Formula; Method; Work per unit area to separate the interface into two free surfaces [J/m2]; Shortest nearest-neighbour distance across the interface [angstrom]; Interfacial dipole shift [eV]
P-3m1 MgBr2(0001) on P63/m Si3N4(0001); r²SCAN+rVV10; 0.264; 3.22; -0.672